crystal & space group & case & method & remark & result \\
\hline
Cr$_{3}$AlMn$_{2}$S$_{8}$ & R-3m & - & r2SCAN & - & mean on-site force constant Φ$_{ii}$ of Mn 119 N/m; mean on-site force constant Φ$_{ii}$ of Al 137 N/m; mean on-site force constant Φ$_{ii}$ of Cr 194 N/m; mean on-site force constant Φ$_{ii}$ of S 149 N/m \\
V2GaC & P63/mmc & - & r2SCAN & - & average linear CTE at 100 K 3.5 ×10⁻⁶ K⁻¹; average linear CTE at 200 K 6.2 ×10⁻⁶ K⁻¹; average linear CTE at 300 K 7.5 ×10⁻⁶ K⁻¹; average linear CTE at 400 K 8.1 ×10⁻⁶ K⁻¹; average linear CTE at 500 K 8.5 ×10⁻⁶ K⁻¹; average linear CTE at 700 K 8.9 ×10⁻⁶ K⁻¹ \\
OsBa$_{2}$H$_{6}$ & Fm-3m & positive charge carriers (holes) & r²SCAN with spin–orbit coupling & - & absolute Seebeck coefficient S(T = 900 K) at doping level N = 1e+18 cm⁻³ 779 μV K⁻¹; absolute Seebeck coefficient S(T = 900 K) at doping level N = 1e+19 cm⁻³ 580 μV K⁻¹; absolute Seebeck coefficient S(T = 900 K) at doping level N = 1e+20 cm⁻³ 382 μV K⁻¹; absolute Seebeck coefficient S(T = 900 K) at doping level N = 1e+21 cm⁻³ 185 μV K⁻¹ \\
Cr$_{4}$AlCoS$_{8}$ & F-43m & - & r²SCAN and HSE06 & signs depend on the cell's orientation & piezoelectric coefficient e14 -0.18 C/m² \\
ZnBe2S3 & Fdd2 & at 600 K & r2SCAN & - & upper cut-off frequency enclosing 50% of the integrated spectral thermal conductivity κ(ω) 56 cm-1; upper cut-off frequency enclosing 90% of the integrated spectral thermal conductivity κ(ω) 109 cm-1 \\
anorpiment (As2S3) & P-1 & at 300 K & r²SCAN+rVV10 & - & third-order force as a percentage of the second-order force for classical thermal displacements 16; 4ph percentage of the scattering rate of heat-carrying modes 12; wave-like tunneling share of κ$_{L}$ in percent 9 \\
Ba6ZrS8 & Fm-3m & holes & HSE06 with spin–orbit coupling & - & absolute Seebeck coefficient S(T = 300 K) at doping level N = 1e+18 cm⁻³ 661 μV K⁻¹; absolute Seebeck coefficient S(T = 300 K) at doping level N = 1e+19 cm⁻³ 464 μV K⁻¹; absolute Seebeck coefficient S(T = 300 K) at doping level N = 1e+20 cm⁻³ 275 μV K⁻¹; absolute Seebeck coefficient S(T = 300 K) at doping level N = 1e+21 cm⁻³ 109 μV K⁻¹ \\
SnK$_{2}$As$_{2}$S$_{6}$ & P-3 & temperature: 600 K & r²SCAN+rVV10 & - & median free path of the heat carriers 6.6 nm; median group speed of heat-conducting phonon modes 2.1 km s⁻¹; median relaxation time of heat-carrying phonons 2.8 ps \\
epsilon-SnAg$_{3}$ & - & - & r2SCAN & - & phonon energy at 50% accumulation of the 77 K electrical resistivity 8.7 meV \\
MnMgF$_{4}$ & P2$_{1}$/c & - & r²SCAN+U & - & F$_{vib}$ including zero-point energy at 50 K 52 meV atom⁻¹; F$_{vib}$ including zero-point energy at 100 K 51 meV atom⁻¹; F$_{vib}$ including zero-point energy at 200 K 40 meV atom⁻¹; F$_{vib}$ including zero-point energy at 298 K 21 meV atom⁻¹; F$_{vib}$ including zero-point energy at 600 K -77 meV atom⁻¹; F$_{vib}$ including zero-point energy at 1000 K -263 meV atom⁻¹ \\
Nb$_{2}$S$_{9}$ & P-1 & positive charge carriers (holes) & HSE06 with spin–orbit coupling & - & absolute Seebeck coefficient S(T = 900 K) at doping level N = 1e+18 cm⁻³ 717 μV K⁻¹; absolute Seebeck coefficient S(T = 900 K) at doping level N = 1e+19 cm⁻³ 519 μV K⁻¹; absolute Seebeck coefficient S(T = 900 K) at doping level N = 1e+20 cm⁻³ 320 μV K⁻¹; absolute Seebeck coefficient S(T = 900 K) at doping level N = 1e+21 cm⁻³ 120 μV K⁻¹ \\
NiMn$_{2}$Ti$_{3}$P$_{6}$O$_{24}$ & R3 & temperature: 300 K & r²SCAN+U & - & third-order force as a percentage of the second-order force for classical thermal displacements 13; 4ph percentage of the scattering rate of heat-carrying modes 15; wave-like tunneling share of κ$_{L}$ in percent 31 \\